strained Si0.5Ge0.5(001)-(2×1):H, lattice-matched in plane to Si (−2.0%), with the reaction site excluded from the H coverage, reaction SiH2Cl2(g) → SiH2Cl* + Cl* (dissociative adsorption) at the two atoms of one dimer (bare Si and bare Si), 2.36 nm² cell | transition-state theory on HSE06-D3(BJ)//r²SCAN+rVV10 (remark: r2SCAN+rVV10 missed its lab check on barriers; one random arrangement of the alloy) | log10(rate/s⁻¹) per free site from the gas at 1 Torr, 400 °C: 4.3 | log10(rate/s⁻¹) per free site from the gas at 1 Torr, 600 °C: 3.6 | log10(rate/s⁻¹) per free site from the gas at 1 Torr, 800 °C: 3.3 | log10(rate/s⁻¹) per free site from the gas at 1 Torr, 1000 °C: 3.1
H-covered Si(111) surface, apart from the reacting sites, reaction Si2H6(g) → Si2H5* + H* (dissociative adsorption) at two neighbouring top atoms (bare Si and bare Si), 1.15 nm² cell | transition-state theory on HSE06-D3(BJ)//r²SCAN+rVV10 (remark: r2SCAN+rVV10 missed its lab check on barriers; the saddle may be that of another motion) | log10(rate/s⁻¹) per free site from the gas at 1 Torr, 400 °C: 4.2 | log10(rate/s⁻¹) per free site from the gas at 1 Torr, 600 °C: 3.7 | log10(rate/s⁻¹) per free site from the gas at 1 Torr, 800 °C: 3.5 | log10(rate/s⁻¹) per free site from the gas at 1 Torr, 1000 °C: 3.3 | log10 of the rate coefficient in s⁻¹ for crossing the barrier out of the adsorbed state at 400 °C: 11.5 | log10 of the rate coefficient in s⁻¹ for crossing the barrier out of the adsorbed state at 600 °C: 11.6